First-principles data

Formula; Space group; System; experimental value; Theory; net magnetic moment μ [μ_B/atom]
YFe2; P63/mmc; +2.25% biaxial strain in the (0001) plane; unstrained YFe2 (Fd-3m): saturation moment per atom = 0.97 μB; PBE; 1.0